With r²SCAN+D3(BJ)-ATM, we obtain for the (010) surface of V4Pd [Fmmm] (4.2 Å film) a work function of 4.7 eV.

Calculations on Li2UN2 (11-20) [P-3m1] (t_film = 3.4 Å) with DFT-PBEsol yield a work function of 2.6 eV.

With DFT (LDA), we obtain for WRh4Pt4 (001) [I4/mmm] (t_film = 5.8 Å) a work function of 5.4 eV.

With SOGGA, we obtain for CoSn4 (100) [P4/nbm] (t_film = 12.4 Å) a work function of 4.1 eV.

Calculations on W3Si4 (100) [I4/mmm] (t_film = 4.8 Å) with DFT-HSE06 yield a work function of 4.7 eV.

Calculations on Y3AlN (110) [Cmcm] (t_film = 6.8 Å) with DFT-PBEsol yield a work function of 2.5 eV.

Calculations on a sheet of PtNb2S4Se2 [C2/m] (1 layer) with SOGGA yield a work function of 5.2 eV.

Calculations on a thin (10-11)-oriented layer of Ta2W3Mo2 (about 11 Å thick, orientation given in the ordered crystal's axes, with aluminum in place of the outermost tantalum) with DFT-PBEsol yield a work function of 4.4 eV.

Calculations on ScHf5C6 (010) [C2/m] (t_film = 9.8 Å) with HSE12s yield a work function of 3.8 eV.

With r²SCAN+SOC, we obtain for TiMoC (110) [I4_1md] (t_film = 6.0 Å) a work function of 3.4 eV.

Calculations on BaSr4Ca (110) [P4/mmm] (t_film = 13.3 Å) with BEEF-vdW (remark: doubtful: the cells may differ in a second way, such as a distortion that only some of them made, so their differences needn't come from the stated change) yield a work function of 2.8 eV.

With DFT-r2SCAN, we obtain for RhNiAl2 (110) [Fm-3m] (t_film = 12.4 Å) a work function of 4.9 eV.